When the (1 1 0) Cr3MnGaAl surface (space group P4mm, no. 99) (8.2 Å thick film) is calculated with PET-OMat-S (machine-learned potential), the surface energy is 1.99 J/m². When neutral antisite Sb on the As sublattice (Sb(As)) (next to 3 Ga and 1 In) in InGa3As2Sb2 (space group P3m1, no. 156) (32-atom supercell at +1.6% equibiaxial strain parallel to (0001), pure elements as reservoirs) is calculated with MACE-MPA-0 (machine-learned potential), the defect formation energy is 0.13 eV. We ran r²SCAN on an ultrathin sheet of LaOBiS2 and found that its ionization potential is 5.42 eV. We ran PBE+D3(BJ) on a neutral S vacancy (site 7 of 7) in Nb2W2S7Se (space group Pm) (24-atom cell) (remark: doubtful) and found that its density of states within about 0.4 eV of the Fermi level is 0.494 states/eV per atom. When a neutral P vacancy in TaNbAsP (space group Imm2) (36-atom cell) is calculated with GGA-PBE, the density of states within about 0.4 eV of the Fermi level is 0.334 states/eV per atom. When the (10-10) Al5GaAs6 surface (space group P31m, no. 157) (12.1 Å thick film) is calculated with GGA-PBE, the calculated band gap is 1.34 eV. When the (0 1 0) GaAlAsSb surface (space group Cm, no. 8) (8.4 Å thick film) is calculated with HSE06@PBE, the electron affinity is 3.69 eV. We ran r²SCAN on Ta3SeS3 (space group Cm) (remark: doubtful: it includes the strain energy of another functional's geometry) and found that its energy of formation is -1.01 eV per atom.